* tetragonal BaCa$_{2}$LaCu [P4/mmm]: r2SCAN average Bader volume of Ba 44.2 Å³, average Bader volume of Ca 22.5 Å³, average Bader volume of La 55.2 Å³, average Bader volume of Cu 53.5 Å³
* hexagonal LaZn$_{3}$Sb$_{3}$ [P6$_{3}$/mmc]: r2SCAN+rVV10 average Bader volume of La 23.7 Å³, average Bader volume of Zn 18.5 Å³, average Bader volume of Sb 36.5 Å³
* tetragonal YOsPO [P4/nmm]: r2SCAN average Bader volume of Y 13.3 Å³, average Bader volume of Os 18.4 Å³, average Bader volume of P 17.9 Å³, average Bader volume of O 13.1 Å³
* hexagonal Na$_{3}$YbSi$_{2}$O$_{7}$ [P6$_{3}$/m]: r2SCAN average Bader volume of Na 9.2 Å³, average Bader volume of Yb 12.5 Å³, average Bader volume of Si 2.8 Å³, average Bader volume of O 17.8 Å³